Simulation summary

Calculations on Fe12 Nd2 P7 (P-6) with r2SCAN meta-GGA yield an absorption cross section per unit volume of a small sphere in water from 400 to 700 nm of 16 μm²/μm³ and an absorption cross section per unit volume of a small sphere in water from 700 to 1350 nm of 4.9 μm²/μm³.
Calculations on C10H11Cl4CuN3 (P-1) with r2SCAN+rVV10 yield a zz component of the Cu electric-field-gradient tensor in its principal axis system of -11.3 ×10²¹ V/m², a η of the EFG at Cu of 0.07, a magnitude of CQ(Cu) of 59.9 MHz and a highest zero-field quadrupole resonance frequency of the Cu nuclei of 30.0 MHz.
Calculations on Al1 Ca1 Si2 Sr2 (Ibam) with r2SCAN meta-GGA yield an enthalpy of formation of -0.40 eV per atom.
With r2SCAN meta-GGA, we obtain for Fe1 Rh1 Si2 Y1 (I-4m2) a zz component of the Y electric-field-gradient tensor in its principal axis system of -4.37 ×10²¹ V/m², a η of the EFG at Y of 0.01, a zz component of the Fe electric-field-gradient tensor in its principal axis system of 2.19 ×10²¹ V/m², a η of the EFG at Fe of 0.01, a zz component of the Rh electric-field-gradient tensor in its principal axis system of 2.06 ×10²¹ V/m² and a η of the EFG at Rh of 0.14.
Calculations on stillwellite-(Ce) (CeSiBO5) with r2SCAN+U shifted to the HSE06 gap yield an ordinary refractive index at 589 nm of 1.72 and a refractive index nc at 589 nm of 1.73.
With r2SCAN+rVV10, we obtain for Y8InSe4 (I4/m) a zz component of the In electric-field-gradient tensor in its principal axis system of 1.03 ×10²¹ V/m², a η of the EFG at In of 0.00, a magnitude of CQ(In) of 19.2 MHz, a highest zero-field quadrupole resonance frequency of the In nuclei of 3.21 MHz, a zz component of the Se electric-field-gradient tensor in its principal axis system of 2.19 ×10²¹ V/m² and a η of the EFG at Se of 0.65.
Calculations on Al5 Co1 Cu1 La1 (Imm2) with r2SCAN meta-GGA yield a mean Bader charge on lanthanum atoms of 1.44 e, a mean Bader charge on cobalt atoms of -3.92 e, a mean Bader charge on copper atoms of -2.91 e and a mean Bader charge on aluminum atoms of 1.08 e.
With r2SCAN+U, we obtain for Sr2MnO4 (I4/mmm) a Pugh's ratio B/G of 1.62, a compressional wave velocity of 6.79 km s⁻¹, a transverse wave speed cT of 3.95 km s⁻¹, an average speed of sound of 4.38 km s⁻¹, a Debye temperature (ΘD) of 558 K and a minimal lattice thermal conductivity (k_min) of 1.5 W/m·K.